At the HSE06 on r2SCAN geometries level, P-4m2 InAlP2 doped with 6.8×10^20 cm^-3 S on P sites (3.12% substitution) (ordered alloy, periodically repeated neutral dopants, lattice constants fixed at the undoped r2SCAN values, no SOC) (remark: not checked against measurements) shows a shift on doping of the lowest level into which the conduction band edge splits of -0.161 eV, a spectral weight of the lowest level into which the conduction band edge splits of 42 %, a shift on doping of the second-lowest level into which the conduction band edge splits of 0.003 eV and a spectral weight of the second-lowest level into which the conduction band edge splits of 50 %.